Computed values

- amorphous oxide with a metal composition of In:Ga:Zn = 5:1:6, O atom (neighbours Zn at 1.94 Å (which has 4 O), Zn at 1.94 Å (4 O), In at 2.14 Å (6 O); 3.61 Å from the defect) at an O vacancy (charge 0; the missing O was bonded to 1 In and 3 Zn; nearest metals In at 1.8 Å, Zn at 1.9 Å, Zn at 2.1 Å, Zn at 2.7 Å and Zn at 3.7 Å): r2SCAN with a full core hole (remark: such values missed their lab check; a learned potential made the glass) defect-induced shift of the same atom's O K-edge onset -0.10 eV, shift in the center of gravity of the O K-edge absorption relative to the same atom without the defect 0.32 eV